Within r2SCAN, AcIrSbO (P4/nmm) is found to have an absorptive part of the interband relative permittivity at 0.5 eV of 2.7, an absorptive part of the interband relative permittivity at 0.75 eV of 4.1, an absorptive part of the interband relative permittivity at 1 eV of 5.3, an absorptive part of the interband relative permittivity at 1.25 eV of 10, an absorptive part of the interband relative permittivity at 1.5 eV of 6.8 and an absorptive part of the interband relative permittivity at 2 eV of 10.

Within r2SCAN, ScZrFeSi₂ (C2/m) is found to have a number of electrons in occupied 3p states per Si atom of 3.1 and a barycentre of the filled part of the Si 3p band referenced to the Fermi energy of -3.30 eV.

SrB₂S₄ (Cc) was studied in r2SCAN, where its ratio of bulk to shear moduli (K/G) equals 1.91, its P-wave velocity V_P equals 4.78 km s⁻¹, its speed of sound (transverse waves) equals 2.65 km s⁻¹, its average sound velocity equals 2.96 km s⁻¹, its T_Debye equals 323 K and its lower limit of lattice thermal conductivity equals 0.76 W/m·K.

H₂SO₄ (P2₁/c) was studied in r2SCAN+rVV10 shifted to the HSE06 gap, where its threshold energy for direct absorption of 1 per micrometer equals 9.30 eV, its theoretical absorption onset relative to the band gap equals 0.91 eV, its threshold energy for direct absorption of 10 per micrometer equals 10.14 eV, its 589 nm absorption coefficient due to k-conserving transitions equals 0.00 per μm and its ideal solar cell efficiency for a 0.5 μm thick absorber with direct absorption only equals 0.0 %.

Within r2SCAN, Hf₂Pt₉Al (P4/mmm) (remark: metallic, and in good metals electrons carry most of the heat) is found to have a ratio of bulk to shear moduli (K/G) of 2.42, a P-wave velocity V_P of 4.51 km s⁻¹, a speed of sound (transverse waves) of 2.33 km s⁻¹, an average sound velocity of 2.61 km s⁻¹, a T_Debye of 310 K and a lower limit of lattice thermal conductivity of 0.82 W/m·K.

Within r2SCAN+rVV10, CoRhSe₄ (P2/m) is found to have a position of the reflectivity dip of 660 nm and a R_min at the reflectivity dip of 46 %.

Within r2SCAN+rVV10, C₁₀H₁₂N₄O₂SZn (P-1) is found to have a minimum Zn–O interatomic distance of 2.01 Å.

Within r2SCAN, Pb₅Zr₃Ti₂O₁₅ (Cmm2) is found to have a number of electrons in occupied 6s states per Pb atom of 1.8, a normalized first moment of the occupied Pb 6s projected density of states about the VBM of -5.69 eV, a number of electrons in occupied 6p states per Pb atom of 0.9, a normalized first moment of the occupied Pb 6p projected density of states about the VBM of -3.20 eV, a number of electrons in occupied 4d states per Zr atom of 1.8 and a normalized first moment of the occupied Zr 4d projected density of states about the VBM of -3.43 eV.

Within r2SCAN, Ba₃LaAl₈ (R3m) is found to have a bulk modulus B of 50 GPa.

NaCaCeBr₆ (P-31c) was studied in HSE06, where its theoretical E_g (direct) equals 4.82 eV.

Dy₄B₆O₁₅ (C2/c) was studied in r2SCAN, where its bulk modulus B equals 172 GPa.

Within r2SCAN, Zr₂IrGa (P2₁/m) is found to have a minimum Ir–Ga interatomic distance of 2.71 Å and a minimum Zr–Ir interatomic distance of 2.75 Å.